Simulation summary

[BEEF-vdW] Rh3NiAl6 in Amm2, at 12 GPa: density of states within about 0.2 eV of the Fermi energy = 0.427 states/eV per atom
[HSE06] Ti5Au in C2/m: density of states within about 0.2 eV of the Fermi energy = 1.034 states/eV per atom
[HSE06] LaYSbBi in R3m, uniaxial [11-20] strain of +2%: density of states within about 0.2 eV of the Fermi energy = 0.095 states/eV per atom, strain energy Es = 2.927 meV per atom, applied uniaxial stress (σ > 0 for tension) = 1.413 GPa
[HSE06] UReB3 in P63/mmc, +3.6% equibiaxial strain in (0001), other strain components zero: density of states within about 0.2 eV of the Fermi energy = 0.240 states/eV per atom, strain energy Es = 59.82 meV per atom, average in-plane stress (tensile positive) = 22.21 GPa
[LAK] ScCoCuSn in F-43m: density of states within about 0.2 eV of the Fermi energy = 0.828 states/eV per atom, ⟨vF⟩ = 3.013 10⁵ m/s
[PBEsol] Pb2MnReO6 in Fm-3m (remark: doubtful): density of states within about 0.2 eV of the Fermi energy = 0.396 states/eV per atom, spin polarization P close to the Fermi level = -16.76 %, largest single-site spin moment (m_max) = 3.256 Bohr magnetons
[HSE06] CaRuC in P4/nmm: density of states within about 0.2 eV of the Fermi energy = 0.277 states/eV per atom
[r²SCAN] WRu5 in P-62m, with the lattice vectors of WAu5: density of states within about 0.2 eV of the Fermi energy = 1.070 states/eV per atom